Sr2MnTeO6 (space group P21/c) by DFT-r2SCAN → formation energy per atom -2.33 eV per atom
RbNa$_{2}$SbS$_{4}$ (space group #121) by r²SCAN+rVV10 → atomic volume 27.8 Å³ per atom